Computed values

r2SCAN+rVV10 gives Ga2SnPbSe2 (R3m) (remark: doubtful: the cells may differ in a second way, such as a distortion that only some of them made, so their differences needn't come from the stated change) a compression modulus of 36 GPa.
PBEsol gives PbMgCd2Zn2Se6 (Cm) a compression modulus of 41 GPa.
PET-MAD-S 1.6 (machine-learned potential) predicts that Tl2SCl6 (Immm) has a compression modulus of 19 GPa.
PBEsol predicts that Mn3Ni (Pm-3m) (remark: doubtful) has a compression modulus of 298 GPa.
PBEsol predicts that Zn4PbGeO8 (F-43m) has a compression modulus of 161 GPa.
PBEsol predicts that VPd7 (Fm-3m) has a compression modulus of 200 GPa.
HSE06 predicts that YScZn6 (P4/mmm) has a compression modulus of 75 GPa.
r2SCAN gives half-Heusler TaCoSn (F-43m) a compression modulus of 181 GPa.